Computed values

Compound	Space group	Case	Functional	Remark	Result
HfTi3Cr3N7	R3m	Pb substituting for Ti (site 1 of 3), 11.1% Pb	r²SCAN	doubtful	DOS near E$_F$ (about ±0.4 eV) 0.271 states/eV per atom; spin polarization near the Fermi level -30.78 %
Nb6WCN6	Cm, no. 8	-	HSE06	-	DOS near E$_F$ (about ±0.4 eV) 0.067 states/eV per atom
Hf2Ta2C3N	Pmmm	neutral C-on-N antisite, 32-atom cell	r²SCAN	-	DOS near E$_F$ (about ±0.4 eV) 0.215 states/eV per atom
Ti$_2$NiB$_2$	P4/mbm, no. 127	Mn substitutional on Ni, 1 in 8	HSE06	-	DOS near E$_F$ (about ±0.4 eV) 0.390 states/eV per atom
HfSn$_3$S$_7$Te	P3m1, no. 156	-	rVV10	-	DOS near E$_F$ (about ±0.4 eV) 0.219 states/eV per atom
Fe3Co4	R-3m	Mn substituting for Co (site 2 of 2), 1 in 16	r²SCAN	-	DOS near E$_F$ (about ±0.4 eV) 0.480 states/eV per atom; spin polarization near the Fermi level -47.15 %; total magnetic moment per cell 65.5 Bohr magnetons; highest spin moment of any atom 3.288 Bohr magnetons
Ba$_8$Mg$_2$InSn	I4/mmm, no. 139	-	PBEsol	-	DOS near E$_F$ (about ±0.4 eV) 1.006 states/eV per atom; ΔE$_{mix}$ vs. P4/mmm Ba$_4$MgIn and P4/mmm Ba$_4$MgSn -1.182 meV/atom
Nb$_2$CSSe	-	two-dimensional (2D) nanosheet	r²SCAN	-	DOS near E$_F$ (about ±0.4 eV) 0.264 states/eV per atom
Zr$_4$InN$_3$	P6$_3$/mmc, no. 194	neutral In self-interstitial, 48-atom cell	PBEsol	-	DOS near E$_F$ (about ±0.4 eV) 0.325 states/eV per atom
Ge$_3$Sn$_5$	I$\bar{4}$2m, no. 121	-	r²SCAN	-	DOS near E$_F$ (about ±0.4 eV) 0.052 states/eV per atom
Nb$_3$Mo$_9$Al$_4$	P$\bar{4}$m2, no. 115	-	AM05	-	DOS near E$_F$ (about ±0.4 eV) 0.564 states/eV per atom
LaIr$_2$Ga$_2$	I4/mmm, no. 139	Pb substitutional on Ga, 1 in 10	r2SCAN+SOC	-	DOS near E$_F$ (about ±0.4 eV) 0.439 states/eV per atom
Ti$_6$Rh$_7$Al$_{16}$	Fm$\bar{3}$m, no. 225	Cd substitutional on Al (9-fold site), 1 in 16	HSE12	-	DOS near E$_F$ (about ±0.4 eV) 0.327 states/eV per atom
PdAu$_{14}$In	Amm2, no. 38	neutral H interstitial defect, 32-atom cell	mBEEF	-	DOS near E$_F$ (about ±0.4 eV) 0.284 states/eV per atom
Y$_8$Sb$_3$Te$_4$S	R$\bar{3}$m, no. 166	-	OFR2	-	DOS near E$_F$ (about ±0.4 eV) 0.432 states/eV per atom
W$_3$MoGe$_2$Si$_6$	C2/m, no. 12	Ga substitutional on Si (next to 3 Mo, 5 Si and 2 W), 1 in 18	r²SCAN	-	DOS near E$_F$ (about ±0.4 eV) 0.175 states/eV per atom
BaLaO	P4/nmm, no. 129	neutral La-on-Ba antisite defect, 24-atom cell	PBEsol	doubtful: it relaxed to a cell whose proportions differ from the given one's by over 8%	DOS near E$_F$ (about ±0.4 eV) 1.295 states/eV per atom
Zr$_5$Pb$_3$Sb	P6$_3$/mcm, no. 193	-	PBEsol	-	DOS near E$_F$ (about ±0.4 eV) 0.504 states/eV per atom
Ni$_7$Sn	P$\bar{6}$m2, no. 187	-	r²SCAN	-	DOS near E$_F$ (about ±0.4 eV) 1.123 states/eV per atom; spin polarization near the Fermi level -63.37 %; highest spin moment of any atom 0.802 Bohr magnetons
pyrite-type palladium diselenide	-	Nb substitutional on Pd, 1 in 8	TASK	-	DOS near E$_F$ (about ±0.4 eV) 0.572 states/eV per atom
ZrPd$_6$Si$_4$	P$\bar{6}$m2, no. 187	-	r²SCAN	-	DOS near E$_F$ (about ±0.4 eV) 0.379 states/eV per atom
Pd5Sn2	C2/c	Bi substituting for Sn, 1 in 8	r2SCAN-L	-	DOS near E$_F$ (about ±0.4 eV) 0.403 states/eV per atom
TaVN	P3m1, no. 156	-	r²SCAN	-	DOS near E$_F$ (about ±0.4 eV) 0.522 states/eV per atom
Sc$_{12}$TiAl$_3$	P4/mmm, no. 123	neutral vacant Al site (site 1 of 2), 32-atom cell	r²SCAN	-	DOS near E$_F$ (about ±0.4 eV) 1.429 states/eV per atom
Co$_3$Pd	P4/mmm, no. 123	neutral vacant Co site (next to 8 Co and 4 Pd), 32-atom cell	r²SCAN	-	DOS near E$_F$ (about ±0.4 eV) 0.814 states/eV per atom; spin polarization near the Fermi level -64.32 %; total magnetic moment per cell 46.55 Bohr magnetons; highest spin moment of any atom 2.101 Bohr magnetons
TiCu$_2$	P6/mmm, no. 191	Mg substitutional on Ti, 1 in 9	r2SCAN+rVV10	-	DOS near E$_F$ (about ±0.4 eV) 0.623 states/eV per atom
ScIr$_2$Ga$_4$	R$\bar{3}$m, no. 166	-	AM05	-	DOS near E$_F$ (about ±0.4 eV) 0.458 states/eV per atom
Cu5SnAs	P4/mmm	Ge substituting for As, 1 in 4	LDA	-	DOS near E$_F$ (about ±0.4 eV) 0.286 states/eV per atom
Ca$_2$PtAuN	P4/mmm, no. 123	S substitutional on N, 1 in 8	optB86b-vdW	-	DOS near E$_F$ (about ±0.4 eV) 0.420 states/eV per atom
CaLa$_2$Bi$_9$	P4/mmm, no. 123	-	PBEsol	-	DOS near E$_F$ (about ±0.4 eV) 0.529 states/eV per atom
Ru$_3$Rh$_2$CoAl$_6$	C2/m, no. 12	Ag substitutional on Ru (site 1 of 2), 1 in 6	r²SCAN	-	DOS near E$_F$ (about ±0.4 eV) 0.227 states/eV per atom
Pt3Te8	R-3	-	r2SCAN+D3(BJ)	-	DOS near E$_F$ (about ±0.4 eV) 0.460 states/eV per atom